We ran EAM (force field) on Al2CuPt [Fm-3m, #225] and found that its c11 is 58.59 GPa, its c12 is 113.0 GPa and its c44 is 39.79 GPa.
When YLa2Al [P4/mmm, #123] is calculated with PET-OMAD-S (machine-learned potential) (remark: doubtful: it relaxed to a cell whose proportions differ from the given one's by over 8%), the c11 is 67.89 GPa, the c12 is 14.11 GPa, the c13 is 34.95 GPa, the c33 is 34.29 GPa and the c44 is 25.96 GPa.
We ran PET-OMAD-S (machine-learned potential) on TaTl2KSe4 [I-42m, #121] and found that its c11 is 47.59 GPa, its c12 is 7.65 GPa, its c13 is 7.14 GPa, its c33 is 31.16 GPa and its c44 is -3.82 GPa.
When Sr4CoAu [P4/mmm] is calculated with MACE-MPA-0 (machine-learned potential), the c11 is 31.11 GPa, the c12 is 25.63 GPa, the c13 is 4.29 GPa, the c33 is 50.75 GPa and the c44 is -0.83 GPa.
When La2CoGe [R3m] is calculated with PBEsol (remark: doubtful: the cell is unstable against strain in DFT), the c11 is 37.17 GPa, the c12 is 59.93 GPa, the c13 is 9.10 GPa, the c33 is 32.96 GPa and the c44 is 3.83 GPa.
When Al4NAsSb2 [R3m, #160] is calculated with PET-OMAD-S (machine-learned potential), the c11 is -552.9 GPa, the c12 is 692.4 GPa, the c13 is 42.63 GPa, the c33 is 150.4 GPa and the c44 is 1.57 GPa.
We ran SevenNet-l3i5 (machine-learned potential) on Bi2PbSrCs2 [P-4m2, #115] (remark: doubtful: it relaxed to a cell whose proportions differ from the given one's by over 8%) and found that its c11 is 15.40 GPa, its c12 is 7.71 GPa, its c13 is 8.28 GPa, its c33 is 21.12 GPa and its c44 is 0.19 GPa.
We ran PBEsol on CuNiNb [I4mm, #107] (remark: doubtful: the cell is unstable against strain in DFT) and found that its c11 is 202.3 GPa, its c12 is 221.1 GPa, its c13 is 170.8 GPa, its c33 is 308.9 GPa and its c44 is 81.89 GPa.
When Sb2AlNAs2 [P3m1] is calculated with PET-OMAD-S (machine-learned potential), the c11 is 92.72 GPa, the c12 is 59.24 GPa, the c13 is 21.96 GPa, the c33 is 38.92 GPa and the c44 is -29.45 GPa.
When Bi2AuRuO6 [R3, #146] is calculated with r2SCAN (remark: doubtful: the cell is unstable against strain in DFT), the c11 is -88.67 GPa, the c12 is 409.3 GPa, the c13 is 50.58 GPa, the c33 is 71.31 GPa and the c44 is 3.10 GPa.
When ZnTl2F4 [I4/mmm, #139] is calculated with PET-MAD-S 1.6 (machine-learned potential), the c11 is 75.64 GPa, the c12 is 30.75 GPa, the c13 is 28.89 GPa, the c33 is 62.33 GPa and the c44 is -0.53 GPa.
When ordered Ti0.2Zr0.8 [R-3m, #166] is calculated with MACE-MPA-0 (machine-learned potential), the c11 is 125.8 GPa, the c12 is 82.97 GPa, the c13 is 67.33 GPa, the c33 is 143.3 GPa and the c44 is 5.58 GPa.